First-principles data

* TlAgTe (space group No. 129): r²SCAN+SOC (remark: doubtful: it includes the strain energy of another functional's geometry) energy relative to the Pnma phase 8.96 meV/atom
* HfIn4O8 (space group No. 12): MACE-MPA-0 (machine-learned potential) compression modulus 118 GPa
* PtY2O2 (space group No. 139): r²SCAN E_form -2.85 eV per atom
* LuNaO2 (space group No. 194), pressure: 2 GPa: HSE theoretical smallest direct gap 5.442 eV